{"formula": "delta-Cr", "case": "(001) facet, 6.2 Å thick film", "xc": "r²SCAN", "average nearest-neighbor distance ⟨dNN⟩ [Å]": 2.295, "separation of the film's two opposite outermost atomic planes [Å]": 4.471}
{"formula": "BaZnO2", "sg": "Pna2_1", "case": "(100) facet, 9.5 Å thick film", "xc": "HSE06", "average nearest-neighbor distance ⟨dNN⟩ [Å]": 2.056, "separation of the film's two opposite outermost atomic planes [Å]": 8.453, "closest atom–atom distance [Å]": 1.883}
{"formula": "SrAg2SbAs", "sg": "P4/nmm", "case": "(100) facet, 6.9 Å thick film", "xc": "r²SCAN", "average nearest-neighbor distance ⟨dNN⟩ [Å]": 2.817, "separation of the film's two opposite outermost atomic planes [Å]": 5.105, "closest atom–atom distance [Å]": 2.575}
{"formula": "LuCuO3", "sg": "Pnma", "case": "(100) facet, 12.2 Å thick film", "xc": "HSE06", "average nearest-neighbor distance ⟨dNN⟩ [Å]": 1.895, "separation of the film's two opposite outermost atomic planes [Å]": 11.01, "closest atom–atom distance [Å]": 1.797}
{"formula": "matlockite-type BaFI", "case": "(100) facet, 13.8 Å thick film", "xc": "PBEsol", "average nearest-neighbor distance ⟨dNN⟩ [Å]": 2.905, "separation of the film's two opposite outermost atomic planes [Å]": 11.96, "closest atom–atom distance [Å]": 2.538}
{"formula": "TaPt2Si3", "sg": "Pmc2_1", "case": "(110) facet, 10.0 Å thick film", "xc": "r²SCAN", "average nearest-neighbor distance ⟨dNN⟩ [Å]": 2.428, "separation of the film's two opposite outermost atomic planes [Å]": 10.22, "closest atom–atom distance [Å]": 2.356}
{"formula": "Mg4PdAl", "case": "(100)-oriented slab, approximately 10 Å thick, with Ag on the outermost Mg sites", "xc": "PBEsol", "average nearest-neighbor distance ⟨dNN⟩ [Å]": 2.636, "thickness between the outermost atoms [Å]": 7.500, "nearest-neighbour distance from a substitution site to the rest of the slab [Å]": 2.590}
{"formula": "Ti4Rh5Al", "sg": "P4/mmm", "case": "(110) facet, 6.2 Å thick film", "xc": "r²SCAN", "average nearest-neighbor distance ⟨dNN⟩ [Å]": 2.587, "separation of the film's two opposite outermost atomic planes [Å]": 4.456, "closest atom–atom distance [Å]": 2.523}
{"formula": "K2SrCd2O4", "sg": "C2/m", "case": "(010) facet, 5.6 Å thick film", "xc": "HSE06", "average nearest-neighbor distance ⟨dNN⟩ [Å]": 2.214, "separation of the film's two opposite outermost atomic planes [Å]": 3.765, "closest atom–atom distance [Å]": 1.987}
{"formula": "Ta3TiC4", "case": "(11-20)-oriented slab, ~8 Å thick ({110} of the parent cubic lattice), outermost Ta replaced by Nb", "xc": "PBEsol", "average nearest-neighbor distance ⟨dNN⟩ [Å]": 2.116, "thickness between the outermost atoms [Å]": 6.284, "nearest-neighbour distance from a substitution site to the rest of the slab [Å]": 2.076}
{"formula": "YSc2N", "sg": "R-3m", "case": "(11-20) facet, 9.7 Å thick film", "xc": "r²SCAN", "average nearest-neighbor distance ⟨dNN⟩ [Å]": 2.433, "separation of the film's two opposite outermost atomic planes [Å]": 8.746, "closest atom–atom distance [Å]": 2.029}
{"formula": "CaPdPtGe2", "sg": "P4/nmm", "case": "(100) facet, 6.5 Å thick film", "xc": "r²SCAN", "average nearest-neighbor distance ⟨dNN⟩ [Å]": 2.586, "separation of the film's two opposite outermost atomic planes [Å]": 4.744, "closest atom–atom distance [Å]": 2.407}